Calculations on Nb solute in Mo (Im-3m, No. 229) with RPBE on r2SCAN geometries (remark: the same calculation in r2SCAN missed its lab check on differences between solutes) yield an equilibrium activation energy for diffusion by the vacancy mechanism, relative to its most stable site of 4.01 eV.
With RPBE on r2SCAN geometries, we obtain for Li solute in Cu (Fm-3m, No. 225) (remark: the same calculation in r2SCAN missed its lab check on differences between solutes) an equilibrium activation energy for diffusion by the vacancy mechanism, relative to its most stable site of 1.57 eV.
Calculations on Mo solute in Ta (Im-3m, No. 229) with r2SCAN (remark: this method missed its lab check on differences between solutes) yield an equilibrium activation energy for diffusion by the vacancy mechanism, relative to its most stable site of 4.40 eV.
Calculations on Al solute in Ti (P63/mmc, No. 194) with r2SCAN (remark: this method missed its lab check on differences between solutes) yield an equilibrium activation energy for diffusion by the vacancy mechanism, relative to its most stable site of 3.28 eV.